{"compound": "a-Hf2Si2O5N2", "system": "reaction Hf-O + HBr → Hf-Br + H-O of one molecule with one Hf-O bond, at one 2.02 Å bond picked for a low transition state, with the attacked Hf bonded to 3 O and 2 N, and the leaving O to 1 Si and 1 Hf at an angle of 104° to the bond", "method": "PBE0-D3(BJ) on r2SCAN+rVV10 geometries", "remark": "the same calculation in r2SCAN+rVV10 missed its lab check on reaction energies; a learned potential made the glass; the search is unsure in glasses with a metal; the attacked bond doesn't fully break", "energy change on reaction, starting from the free gas and the gas-free glass (negative when favoured) [eV]": 0.04}
{"compound": "the reaction CHCCHO* → CHCCO* + H* on Rh(100)", "method": "rev-vdW-DF2", "remark": "not checked against measurements", "energy change of the surface reaction, each species adsorbed on its own [eV]": -0.02}